First-principles data

crystal & system & functional & remark & maximum Gibbs energy rise from the reactants or any minimum to a later transition state at 25 °C [kJ mol⁻¹] & common logarithm of the transition-state theory (TST) rate per bond per second in 1 molar etchant at 25 °C \\
\hline
aqueous cleavage of the Sn-O bond of Sn(CH3)(OH)2-OSn(OH)2CH3 (a cluster model of a tin-oxo resist) by H2PO4⁻ & 3 additional explicit waters, etchant concentration 1 mol/L, via initial coordination of the entering group to the metal & LC-ωPBE-D3(BJ)/SMD//B3LYP-D4 & this method missed its lab check; the metal has fewer neighbors than in many solids, so may react far more easily than its film; the metal may hold too few waters; ωB97M-V's barriers on metals are below measured ones; forms with a further bridge, which can be much lower, were left out & 37.0 & 6.3 \\